Task: estimate the r2SCAN+rVV10 result for RuO4(ads) on bare α-phase MoO3(010) (molecular adsorption, coverage 0.77 nm⁻²).
Answer: closest-contact distance between adsorbate Ru and surface O atoms not bonded to each other 3.17 Å and largest Δr(Ru–O) upon adsorption 0.008 Å

Q: What does transition-state theory on r2SCAN+rVV10 give for tetrakis(dimethylamido)hafnium adsorbed on a full inhibitor layer of ethanol (bound by EtOH + OH* → C2H5O* + H2O; 4.1 per nm²) on non-crystalline TiO2 with 4.1 surface OH groups per square nanometer (at a gas pressure of 10 Pa, in a 1.46 nm² simulation cell) (remark: not checked against measurements; one patch of a glass that a learned potential made; with estimated vibrations)?
A: The lg θeq for molecular adsorption at 250 °C, with no reactions considered is -3.3.

Task: estimate the DFT-r2SCAN result for an O atom (neighbours In at 2.07 Å (which has 5 O), In at 2.10 Å (5 O), In at 2.12 Å (4 O), In at 2.53 Å (6 O); 2.79 Å from the defect) at an O vacancy holding two H (charge 0; as two H on metals; the missing O was bonded to 4 In; nearest metals In at 2.2 Å, In at 2.2 Å, In at 2.2 Å, In at 2.3 Å and In at 3.7 Å) in amorphous In-Ga-Zn oxide (In:Ga:Zn = 4:1:1) (remark: not checked against measurements; a learned potential made the glass; includes a lasting rearrangement of the glass; with the core hole its sign may differ).
Answer: initial-state O 1s core-level binding energy shift relative to the O average in the defect-free film 0.09 eV and initial-state oxygen 1s core-electron binding energy minus that of the same atom without the defect -0.62 eV

Task: estimate the DFT-HSE06 result for interstitial H near the a-HfO2/a-In3GaZn2O8 interface (3.0 Å deep in the amorphous In3GaZn2O8 measured from interface #1, number of bonds: 1 to O for charge +1 e, 1 to Ga and 1 to In for charge -1 e) (remark: one site in one model; this method missed its lab check).
Answer: Fermi contact coupling of 1H at the atom carrying the most spin, charge state 0 1350.9 MHz

Q: What does DD-RSH-CAM give for P on Li's site in ferroelectric LiTaO3 (R3c) (remark: this charge state isn't settled)?
A: The nearest-neighbour P–O distance, charge state +4 is 1.69 Å, the off-centre displacement of the P atom at charge +4 is 0.34 Å, the nearest-neighbour P–O distance, charge state +2 is 1.59 Å and the off-centre displacement of the P atom at charge +2 is 1.23 Å.

Task: estimate the B2GP-PLYP-D3(BJ)//ωB97X-D3(BJ) result for the removal of one chlorine atom from an isolated HOCl molecule to leave OH (remark: not checked against measurements).
Answer: bond strength (BDE, 0 K) 2.20 eV

Task: estimate the PBE0-D3(BJ) result for the gas-phase reaction RhCp(C2H4)2 + H2 → RhH(C2H4)2 + CpH (remark: not checked against measurements).
Answer: ΔH(298 K) of reaction 162.2 kJ/mol and entropy of reaction, ΔS_rxn (T = 298 K, P = 1 bar) 62 J/(mol K)

Q: What does r2SCAN+rVV10 give for antipolar orthorhombic (Pbca) Hf0.5Zr0.5O2 with Sn on 6.25% of the cation sites (stress-free, one quasi-random Hf15Zr15Sn2O64 cell)?
A: The volume per cation site is 33.22 Å3.